Compound & System & Functional & Work function Φ [eV] \\
\hline
CuI$_2$O$_2$Sr$_2$ & ultrathin sheet & GGA-PBE & 6.1 \\